Simulation summary

mercury sulfide (P6₃mc, #186), (10-10) surface, thickness t = 11.0 Å / HSE06 / calculated direct band gap: 1.174 eV; vs measured: bulk HgS (α, P3121): band gap = 2.03 eV (direct)
NiPtFeMn (R3m, #160) / MACE-MPA-0 (machine-learned potential) (remark: not the ground state) / ΔEf: -0.01 eV/atom